Calculated properties

[transition-state theory on HSE06-D3(BJ)//r2SCAN+rVV10] (101) surface of α-cristobalite SiO2 with 4.9 Q³ silanols per nm², reaction La-O-H* + LaCp3 → La-O-La(C5H5)2* + CpH (next cycle's ligand exchange; following O-H* + LaCp3 → O-La(C5H5)2* + CpH and then O-La(C5H5)2* + H2O → O-La(C5H5)(OH)* + CpH and then O-La(C5H5)(OH)* + H2O → O-La(OH)2* + CpH; the grafted La is bonded to two O and two OH of the surface), 1.63 nm² supercell (remark: r2SCAN+rVV10 missed its lab check on barriers; a higher saddle may lie on the way; the reference surface relaxed to a lower form; the starting fragment isn't quite the equation's): log10(k/s⁻¹) from the adsorbed state at 100 °C = 2.3, log10(k/s⁻¹) from the adsorbed state at 200 °C = 4.6, log10(k/s⁻¹) from the adsorbed state at 300 °C = 6.0, log10(k/s⁻¹) from the adsorbed state at 400 °C = 7.1